First-principles data

compound	case	functional	S² expectation value at an internuclear distance of 1.2 Å	S² expectation value at an internuclear distance of 1.3 Å	S² expectation value at an internuclear distance of 1.4 Å	S² expectation value at an internuclear distance of 1.5 Å	S² expectation value at an internuclear distance of 1.6 Å	S² expectation value at an internuclear distance of 1.8 Å
isolated neutral Sc–Ru diatomic system	lowest electronic state found, unrestricted calculation	scalar-relativistic r2SCAN	0.75	0.75	0.75	0.75	0.75	0.76